Computed values

| formula | symmetry | system | functional | result |
|---|---|---|---|---|
| Na4PtSc3O8 (sodium platinum scandium oxide) | C2/m, no. 12 | - | r2SCAN | a-axis electron effective mass 1.2 m0; electron effective mass m_e* along the b direction 4.2 m0; electron effective mass perpendicular to the ab plane 27 m0 |
| EuYPd2 | Amm2 | 151Eu Mössbauer spectrum | r2SCAN | isomer shift at Eu nuclei (EuF3 standard) -4.1 mm/s; Eu Mössbauer quadrupole coupling constant e²qQ 2.65 mm/s; electric field gradient V_zz at Eu 2.11 ×10²¹ V/m²; Eu-site field-gradient asymmetry parameter 0.06 |